compound, symmetry, functional, remark, E_form [eV atom⁻¹]
ordered Hf1.5Ti0.5BiP, P3m1, RPA@r2SCAN, -, -0.85
ordered Mg0.25Cd0.75F2, Immm, WC, doubtful: it includes the strain energy of another functional's geometry, -2.46